First-principles data

When MoN (phase not stated) is measured, the formation enthalpy is -70 kJ/mol. Calculations on MoN (I4/mmm) with PET-MAD-S 1.6 (machine-learned potential) (remark: doubtful: it includes the strain energy of another functional's geometry) yield an enthalpy of formation of -0.25 eV atom⁻¹.
With DFT-PBEsol, we obtain for Ge3Sn (R3m) (remark: doubtful: it includes the strain energy of another functional's geometry) an enthalpy of formation of 0.06 eV atom⁻¹.
With MACE-MPA-0+D3(BJ) (machine-learned potential), we obtain for BaPbTi2O6 (P4/mmm) an enthalpy of formation of -2.91 eV atom⁻¹.
Calculations on MgCdSn2O6 (R3) with SevenNet-l3i5+D3(BJ) (machine-learned potential) yield an enthalpy of formation of -1.84 eV atom⁻¹.
Calculations on Zn2ScAl3O8 (R-3m) with MACE-MPA-0 (machine-learned potential) yield an enthalpy of formation of -2.80 eV atom⁻¹.
With DFT-PBE, we obtain for MoWSb2 (P-3m1) an enthalpy of formation of 0.45 eV atom⁻¹.
Calculations on Cs4PtPdF12 (R-3m) with DFT-PBEsol (remark: doubtful: it includes the strain energy of another functional's geometry) yield an enthalpy of formation of -2.17 eV atom⁻¹.
With PBE+U, we obtain for Cu4MnFe3O8 (R-3m) an enthalpy of formation of -1.37 eV atom⁻¹.